The reaction Si-N + NH3 → Si-NH2 + H-N of one molecule with one Si-N bond in Si36N22C28H54 model of a-SiCN:H at 39 at% H (one site selected as typical, initial bond length 1.72 Å, attacked Si linked to 2 N and 2 C, leaving-group N to 3 Si at 113° and 121° to the bond being broken) was studied in r²SCAN+rVV10 (remark: the glass is a bond-switching model; the attacked bond doesn't fully break; a higher saddle may lie on the way), where its ZPE(TS) − ZPE(free gas) − ZPE(empty glass) equals -0.02 eV.